Q: What does r2SCAN meta-GGA give for NiIrCoRuSi₈ [P2/m] (remark: doubtful: the cell and its end members may not have kept one structure)?
A: The energy of mixing from RuCo2NiSi8 and RuIr2NiSi8 in the Cmmm structure is 7.631 meV/atom.